ZrNi4Sn (F-43m) by r2SCAN -> average on-site force constant of Zr 132 N/m, average on-site force constant of Ni 140 N/m, average on-site force constant of Sn 124 N/m
Zr2Fe3Si (P6_3/mmc) by r2SCAN -> vibrational free energy at 50 K 40 meV atom⁻¹, vibrational free energy at 100 K 38 meV atom⁻¹, vibrational free energy at 200 K 26 meV atom⁻¹, vibrational free energy at 298 K 3 meV atom⁻¹, vibrational free energy at 600 K -108 meV atom⁻¹, vibrational free energy at 1000 K -314 meV atom⁻¹
C54 RuAl2, T = 300 K by r2SCAN -> third-order force as a percentage of the second-order force for classical thermal displacements 11, four-phonon percentage of the total scattering rate of heat-carrying phonons 3, percentage of κ_lat carried by phonon coherences 2
La2Ag2O2TeSe (P4mm) by r2SCAN -> electronic contribution to the dielectric constant 7.10, lattice contribution to the static dielectric constant 13.6, real part of the refractive index 2.67, birefringence 0.068, normal-incidence reflectivity from ε∞ 0.206, electronic contribution to the polarizability 27.2 Å³ per formula unit
olivine-type Mg2SnS4 by r2SCAN -> vibrational free energy at 50 K 40 meV atom⁻¹, vibrational free energy at 100 K 38 meV atom⁻¹, vibrational free energy at 200 K 23 meV atom⁻¹, vibrational free energy at 298 K -1 meV atom⁻¹, vibrational free energy at 600 K -118 meV atom⁻¹, vibrational free energy at 1000 K -331 meV atom⁻¹
Ag3WO3F3 (R3), electron carriers by HSE06 + SOC -> maximum S²σ/τ at 300 K 3.8 ×10¹⁰ W/(m K² s), maximum S²σ/τ at 600 K 10 ×10¹⁰ W/(m K² s), maximum S²σ/τ at 900 K 19 ×10¹⁰ W/(m K² s)
Ba8Bi4O17 (I4mm) by r2SCAN (remark: has imaginary modes) -> lowest phonon frequency ω_min (imaginary shown as negative) -95 cm⁻¹, maximum phonon frequency 676 cm⁻¹
Ru2HfSi (Fm-3m) by r2SCAN (remark: without LO-TO splitting) -> ω_max(Γ) 249 cm⁻¹
Sr3V2H2O5 (Immm) by r2SCAN -> RMS atomic displacement (O, a axis, 298 K) 0.091 Å, rms vibrational amplitude of O in the b direction at 298 K 0.075 Å, rms vibrational amplitude of oxygen in the c direction at 298 K 0.070 Å, RMS atomic displacement (H, a axis, 298 K) 0.109 Å, rms vibrational amplitude of H in the b direction at 298 K 0.158 Å, rms vibrational amplitude of hydrogen in the c direction at 298 K 0.161 Å
MgZn2F6 (P4_2/mnm) by r2SCAN -> average on-site force constant of Mg 190 N/m, average on-site force constant of Zn 179 N/m, average on-site force constant of F 117 N/m
BiAlF6 (R-3), valence-band holes by HSE06 + SOC (remark: The holes are so heavy that they may hop rather than move in bands, which the calculation assumes) -> S at carrier concentration 1e+18 cm⁻³ and T = 300 K 751 μV/K, S at carrier concentration 1e+19 cm⁻³ and T = 300 K 552 μV/K, S at carrier concentration 1e+20 cm⁻³ and T = 300 K 355 μV/K, S at carrier concentration 1e+21 cm⁻³ and T = 300 K 163 μV/K
HgCd3S4 (P-43m) by r²SCAN+rVV10 -> formation energy per atom -0.64 eV atom⁻¹
Ba2NiRuO6 (R-3m) by r²SCAN+U -> vibrational free energy at 50 K 53 meV atom⁻¹, vibrational free energy at 100 K 50 meV atom⁻¹, vibrational free energy at 200 K 38 meV atom⁻¹, vibrational free energy at 298 K 16 meV atom⁻¹, vibrational free energy at 600 K -88 meV atom⁻¹, vibrational free energy at 1000 K -283 meV atom⁻¹
Cs2Cu3IrF12 (R-3m) by r2SCAN -> closest Cu–F contact distance 1.89 Å, closest Ir–F contact distance 1.95 Å, closest Cs–F contact distance 3.11 Å
BaCuAsS4 (I-4) by r²SCAN+rVV10 and r²SCAN -> elastic stiffness constant C16 0.3 GPa
CaAl2Si2-type BaCd2As2 (P-3m1) by r²SCAN+rVV10 (remark: without LO-TO splitting) -> ω_max(Γ) 166 cm⁻¹
CuSc2B4O10 (P2_1/c), T = 300 K by r2SCAN -> frequency at 50% cumulative lattice thermal conductivity for 100 nm grains 120 cm⁻¹, frequency at 90% cumulative lattice thermal conductivity for 100 nm grains 441 cm⁻¹
RuC4O4 (Ibam), electron carriers by HSE06 + SOC -> S at carrier concentration 1e+18 cm⁻³ and T = 600 K -784 μV/K, S at carrier concentration 1e+19 cm⁻³ and T = 600 K -586 μV/K, S at carrier concentration 1e+20 cm⁻³ and T = 600 K -388 μV/K, S at carrier concentration 1e+21 cm⁻³ and T = 600 K -195 μV/K
YAlTiO5 (Pbam) by r2SCAN -> vibrational free energy at 50 K 77 meV atom⁻¹, vibrational free energy at 100 K 76 meV atom⁻¹, vibrational free energy at 200 K 70 meV atom⁻¹, vibrational free energy at 298 K 58 meV atom⁻¹, vibrational free energy at 600 K -14 meV atom⁻¹, vibrational free energy at 1000 K -164 meV atom⁻¹
K2Sb4O11 (C2/m) by r2SCAN -> single-axis rms displacement u_rms (K, 298 K) 0.236 Å, single-axis rms displacement u_rms (Sb, 298 K) 0.068 Å, single-axis rms displacement u_rms (O, 298 K) 0.093 Å
Ir3Si4 (Pnma), T = 600 K by r2SCAN (remark: metallic, and in good metals electrons carry most of the heat; the lattice part leaves out scattering by electrons, so may be too high) -> phonon thermal conductivity (κph) 4.1 W/(m K), lattice thermal conductivity κ_pure of isotopically pure material 4.1 W/(m K), phonon thermal conductivity κph in grains of size 100 nm 3.1 W/(m K), thermal diffusivity α (lattice only) 1.5 mm²/s, heat capacity at constant volume (Cv) 2.75 MJ/(m³ K), Cv-weighted anharmonic phonon linewidth as % of frequency 2.3
La2Mo2O7 (I41/a) by r²SCAN+U -> single-axis rms displacement u_rms (La, 298 K) 0.079 Å, single-axis rms displacement u_rms (Mo, 298 K) 0.056 Å, single-axis rms displacement u_rms (O, 298 K) 0.078 Å
cubic antiperovskite Sr3BiN by r²SCAN+rVV10 and r²SCAN -> dimensionless Fröhlich coupling strength for electrons 0.786, electron polaron binding energy Ep 25 meV, polaron-renormalized electron effective mass 0.29 m0, Fröhlich α (holes) 0.838, polaron binding energy for holes 27 meV, polaronic hole mass 0.40 m0
gamma-orthorhombic B by r²SCAN + SOC -> thermopower S (undoped, T = 900 K) -203 μV/K